Ru (space group P6₃/mmc, #194), substitutional-interstitial Ti-C pair (Ti on the Ru site), 96-site supercell, 2.07 Å apart, sharing 4 host neighbours, C beside 5 Ru by r²SCAN -> shortest C-Ru interatomic distance 1.97 Å